Within hybrid DFT (HSE06), HgLaSi (space group #109) is found to have a lowest q = 0 optical phonon frequency ν_opt (minus sign if imaginary) of 36.70 cm⁻¹.